Simulation summary

WPt3 [I4/mmm]
functional: DFT-r2SCAN
formation energy per atom: -0.2 eV per atom